DFT results

[transition-state theory on r2SCAN+rVV10] non-crystalline HfO2 with 6.7 surface OH groups per square nanometer, reaction C2H5O* + H2O → EtOH + OH* at a full inhibitor layer of ethanol (bound by EtOH + OH* → C2H5O* + H2O; 5.9 per nm²), 1.19 nm² supercell, gas pressure 10 Pa (remark: this method missed its lab check on layers' densities and losses; one patch of a glass that a learned potential made; the reference surface relaxed to a lower form): Arrhenius activation energy for reaction from the adsorbed state (250 °C) = 0.64 eV, log10 A (s⁻¹), reaction from the adsorbed state, 250 °C = 13.0, log10 of the first-order rate constant for reaction of the adsorbed species, in s⁻¹, at 250 °C = 6.8, log kb (base 10, backward reaction, s⁻¹) at 250 °C = 12.1, EA (Arrhenius) for volatile product desorption at 250 °C = 0.57 eV, log10 of the pre-exponential of the product desorption step in s⁻¹ at 250 °C = 17.5
[transition-state theory on rev-vdW-DF2//r2SCAN+rVV10] clean TiN(100), reaction Ru(chd)(CO)3 → C9H7O3Ru* + H* (by C-H scission, on the surface's metal atoms; Ru(chd)(CO)3 = tricarbonyl(1,3-cyclohexadiene)ruthenium) at a full inhibitor layer of butylphosphonic acid (bound by BuPO3H2 → PC4H10O3* + ½ H2; 5.6 per nm²), less one molecule per cell,, 1.78 nm² supercell, gas pressure 10 Pa (remark: not checked against measurements; from a constrained structure, not a true saddle; with estimated vibrations): Arrhenius activation energy for reaction from the adsorbed state (250 °C) = 3.68 eV, log10 of the first-order rate constant for reaction of the adsorbed species, in s⁻¹, at 250 °C = -23.1, log10 of the reaction probability per surface collision at 250 °C = -37.8
[transition-state theory on r2SCAN+rVV10] clean (110) surface of tungsten, reaction MoCl5 → MoCl4* + Cl* at a full inhibitor layer of trimethoxy(propyl)silane (bound by Si(nPr)(OMe)3 → SiC5H13O2* + CH2O* + ½ H2; 2.0 per nm²), less one molecule per cell,, 1.48 nm² supercell, gas pressure 10 Pa (remark: not checked against measurements; from a constrained structure, not a true saddle; other bonds change too; the reference layer relaxed to a lower form; with estimated vibrations): Arrhenius activation energy for reaction from the adsorbed state (400 °C) = 0.56 eV, log10 A (s⁻¹), reaction from the adsorbed state, 400 °C = 13.2, log10 of the first-order rate constant for reaction of the adsorbed species, in s⁻¹, at 400 °C = 9.0, log kb (base 10, backward reaction, s⁻¹) at 400 °C = 9.3, log10 of the forward rate per site in s⁻¹ at 400 °C, ignoring the reverse reaction = 4.1
[transition-state theory on optB88-vdW//r2SCAN+rVV10] clean (111) surface of copper, reaction [C2H3O2]* + HfCl4 → Cl* + [C2H3O2]HfCl3* at a full inhibitor layer of acetic acid (bound by AcOH → C2H3O2* + ½ H2; 6.7 per nm²), less one molecule per cell,, 1.48 nm² supercell, gas pressure 10 Pa (remark: not checked against measurements; a higher saddle may lie on the way; from a constrained structure, not a true saddle; with estimated vibrations): Arrhenius activation energy for reaction from the adsorbed state (250 °C) = 0.58 eV, log10 of the first-order rate constant for reaction of the adsorbed species, in s⁻¹, at 250 °C = 7.6, log kb (base 10, backward reaction, s⁻¹) at 250 °C = 11.1, log10 of the forward rate per site in s⁻¹ at 250 °C, ignoring the reverse reaction = 4.1
[transition-state theory on r2SCAN+rVV10] non-crystalline SiO2 with 4.1 surface OH groups per square nanometer, reaction [C8H11O2Si]* + Mo(CO)6 → [C8H11O2Si]Mo(CO)5* + CO at a full inhibitor layer of trimethoxy(phenyl)silane (bound by SiPh(OMe)3 + H* → SiC8H11O2* + CH4O; 2.1 per nm²), 1.45 nm² supercell, gas pressure 10 Pa (remark: not checked against measurements; one patch of a glass that a learned potential made; the slab has a lower form; with estimated vibrations): Arrhenius activation energy for reaction from the adsorbed state (250 °C) = 1.24 eV, log10 A (s⁻¹), reaction from the adsorbed state, 250 °C = 13.1, log10 of the first-order rate constant for reaction of the adsorbed species, in s⁻¹, at 250 °C = 1.1, log kb (base 10, backward reaction, s⁻¹) at 250 °C = 7.9, EA (Arrhenius) for volatile product desorption at 250 °C = 0.15 eV, log10 of the pre-exponential of the product desorption step in s⁻¹ at 250 °C = 13.5
[transition-state theory on ωB97M-V//r2SCAN+rVV10] β-Si3N4(0001) surface terminated with 6.0 OH nm⁻² and 6.0 NH nm⁻², reaction Ru(dmbd)(CO)3 → Ru(dmbd)(CO)2* + CO (Ru(dmbd)(CO)3 = tricarbonyl(2,3-dimethylbutadiene)ruthenium), 1.50 nm² supercell, gas pressure 10 Pa (remark: r2SCAN+rVV10 missed its lab check on sticking probabilities; the slab has a lower form; with estimated vibrations): Arrhenius activation energy for reaction from the adsorbed state (250 °C) = 1.44 eV, log10 of the first-order rate constant for reaction of the adsorbed species, in s⁻¹, at 250 °C = -0.4, log kb (base 10, backward reaction, s⁻¹) at 250 °C = 8.9, log10 of the reaction probability per surface collision at 250 °C = -13.0
[transition-state theory on r2SCAN+rVV10] non-crystalline Al2O3 with 7.2 surface OH groups per square nanometer, reaction O-H* + MoCl5 → O-MoCl4* + HCl at a full inhibitor layer of iodoethane (bound by EtI + H* → C2H5* + HI; 4.5 per nm²), less one molecule per cell,, 1.11 nm² supercell, gas pressure 10 Pa (remark: not checked against measurements; one patch of a glass that a learned potential made; the slab has a lower form; with estimated vibrations): Arrhenius activation energy for reaction from the adsorbed state (400 °C) = 0.53 eV, log10 A (s⁻¹), reaction from the adsorbed state, 400 °C = 11.6, log10 of the first-order rate constant for reaction of the adsorbed species, in s⁻¹, at 400 °C = 7.7, log kb (base 10, backward reaction, s⁻¹) at 400 °C = 8.0, log10 of the reaction probability per surface collision at 400 °C = -4.5
[transition-state theory on r2SCAN+rVV10] amorphous Ta2O5 with 4.7 OH per nm², reaction [C2H5O]* + MoCl5 → Cl* + [C2H5O]MoCl4 at a full inhibitor layer of ethanol (bound by EtOH + OH* → C2H5O* + H2O; 4.7 per nm²), 1.27 nm² cell, gas at 10 Pa (remark: not checked against measurements; a higher saddle may lie on the way; from a constrained structure, not a true saddle; one patch of a glass that a learned potential made; the products lie above the transition state; the slab has a lower form; the top may be a constrained point on the way into the layer; with estimated vibrations): Arrhenius activation energy for reaction from the adsorbed state (400 °C) = 0.20 eV, log10 A (s⁻¹), reaction from the adsorbed state, 400 °C = 12.2, log10 of the first-order rate constant for reaction of the adsorbed species, in s⁻¹, at 400 °C = 10.7, log10 of the reaction probability per surface collision at 400 °C = -2.8
[transition-state theory on r2SCAN+rVV10] clean (0001) surface of ruthenium, reaction [C4H7O]* + Hf(MeCp)2Me(OMe) → Me* + [C4H7O]Hf(MeCp)2(OMe)* (Hf(MeCp)2Me(OMe) = methoxo(methyl)bis(methylcyclopentadienyl)hafnium) at a full inhibitor layer of butanal (bound by butanal → C4H7O* + ½ H2; 3.8 per nm²), less one molecule per cell,, 1.57 nm² supercell, gas pressure 10 Pa (remark: not checked against measurements; an unconfirmed saddle; with estimated vibrations): Arrhenius activation energy for reaction from the adsorbed state (250 °C) = 0.67 eV, log10 A (s⁻¹), reaction from the adsorbed state, 250 °C = 10.5, log10 of the first-order rate constant for reaction of the adsorbed species, in s⁻¹, at 250 °C = 4.1, log kb (base 10, backward reaction, s⁻¹) at 250 °C = 0.5, log10 of the forward rate per site in s⁻¹ at 250 °C, ignoring the reverse reaction = -0.2
[transition-state theory on r2SCAN+rVV10] bare Mo(110), reaction Ru(tmm)(CO)3 → Ru(tmm)(CO)2* + CO* (Ru(tmm)(CO)3 = tricarbonyl(trimethylenemethane)ruthenium) at a full inhibitor layer of trimethoxy(propyl)silane (bound by Si(nPr)(OMe)3 → SiC5H13O2* + CH2O* + ½ H2; 2.0 per nm²), less one molecule per cell,, 1.54 nm² cell, gas at 10 Pa (remark: not checked against measurements; the inhibitors move aside, over an unknown barrier; with estimated vibrations): Arrhenius activation energy for reaction from the adsorbed state (250 °C) = 0.76 eV, log10 A (s⁻¹), reaction from the adsorbed state, 250 °C = 13.1, log10 of the first-order rate constant for reaction of the adsorbed species, in s⁻¹, at 250 °C = 5.7, log kb (base 10, backward reaction, s⁻¹) at 250 °C = 12.7, log10 of the forward rate per site in s⁻¹ at 250 °C, ignoring the reverse reaction = 4.2
[transition-state theory on rev-vdW-DF2//r2SCAN+rVV10] non-crystalline TiO2 with 4.1 surface OH groups per square nanometer, reaction O-H* + Hf(NO3)4 → O-Hf(NO3)3* + HNO3, 1.46 nm² supercell, gas pressure 10 Pa (remark: this method missed its lab check on sticking probabilities; one patch of a glass that a learned potential made): Arrhenius activation energy for reaction from the adsorbed state (250 °C) = 0.69 eV, log10 of the first-order rate constant for reaction of the adsorbed species, in s⁻¹, at 250 °C = 6.8, log kb (base 10, backward reaction, s⁻¹) at 250 °C = 11.6, log10 of the reaction probability per surface collision at 250 °C = -1.0